crystal & space group & system & functional & remark & result \\
\hline
hafnium zirconium oxide (HfZrO4) & #7 & substitutional Cr impurity at the Hf site, polar orthorhombic phase, Hf and Zr in alternate (001) planes, charge 0, spin 1, about C1 symmetry, nucleus: Zr with 7 O at 2.04 to 2.33 Å, 3.34 Å from the atom with the most spin & DFT-HSE06 & - & spin-up minus spin-down electron count in the atom's Voronoi cell 0.004 electrons; s-orbital spin population in the atom's PAW sphere 0.002 electrons; d contribution to the site's PAW-sphere spin magnetisation 0.002 electrons \\
4H-SiC & P63mc & Ti on Si's site next to interstitial O, 4H polytype, charge +1, spin 1/2, on the quasi-cubic site of Si, about Cs symmetry, nucleus: Si with 1 O at 1.69 Å and 3 C at 1.83 to 1.86 Å, 2.67 Å from the atom with the most spin & PBEsol on HSE06 geometries & - & spin-up minus spin-down electron count in the atom's Voronoi cell 0.011 electrons \\
monoclinic HfO2 & #14 & pair made of a substitutional S impurity at the O site and a substitutional Y impurity at the Hf site, charge 0, spin 1/2, on the O site with 3 Hf at a mean 2.08 Å, about C1 symmetry, nucleus: Hf with 6 O at 2.07 to 2.19 Å and 1 S at 2.46 Å, 2.46 Å from the atom with the most spin & DFT-HSE06 & this charge is never the stable one & spin-up minus spin-down electron count in the atom's Voronoi cell -0.001 electrons; integrated p spin density inside the atomic PAW sphere -0.001 electrons; d contribution to the site's PAW-sphere spin magnetisation -0.002 electrons \\
monoclinic ZrO2 & - & pair made of a substitutional C impurity at the O site and a substitutional C impurity at the O site, charge -1, spin 1/2, on the O site with 4 Zr at a mean 2.21 Å and the O site with 3 Zr at a mean 2.09 Å, about C1 symmetry, nucleus: Zr with 6 O at 2.08 to 2.29 Å and 1 C at 2.38 Å, 3.72 Å from the atom with the most spin & DFT-HSE06 & this charge is never the stable one & spin-up minus spin-down electron count in the atom's Voronoi cell 0.065 electrons; s-orbital spin population in the atom's PAW sphere 0.006 electrons; integrated p spin density inside the atomic PAW sphere 0.002 electrons; d contribution to the site's PAW-sphere spin magnetisation 0.042 electrons; f-orbital spin population in the atom's PAW sphere 0.001 electrons \\
alpha-Al2O3 & - & pair made of a substitutional Ga impurity at the Al site and a substitutional La impurity at the Al site, charge +1, spin 1/2, about C1 symmetry, nucleus: La with 10 O at 2.14 to 3.04 Å, part of the defect, 4.16 Å from the atom with the most spin & r2SCAN on HSE06 geometries & - & spin-up minus spin-down electron count in the atom's Voronoi cell 0.029 electrons \\
Si & - & pair made of Ga on a lattice site and a Mn interstitial, charge +1, spin 5/2, about C3v symmetry, nucleus: Si with 4 Si at 2.34 to 2.36 Å, 4.86 Å from the atom with the most spin, mean of 3 alike & PBEsol on HSE06 geometries & - & spin-up minus spin-down electron count in the atom's Voronoi cell 0.034 electrons \\
indium phosphide (InP) & - & In on the P site, charge +3, spin 1/2, about Cs symmetry, nucleus: P with 4 In at 2.49 to 2.57 Å, 4.51 Å from the atom with the most spin, mean of 2 alike & DD-PBE0 on HSE06 geometries & this charge is never the stable one & spin-up minus spin-down electron count in the atom's Voronoi cell 0.048 electrons \\
aluminum nitride (AlN) & - & pair made of a substitutional Zr impurity at the Al site and a N-site vacancy, charge 0, spin 1, about Cs symmetry, nucleus: Al with 4 N at 1.88 to 1.90 Å, 3.31 Å from the atom with the most spin, mean of 2 alike & PBEsol on HSE06 geometries & - & spin-up minus spin-down electron count in the atom's Voronoi cell 0.004 electrons \\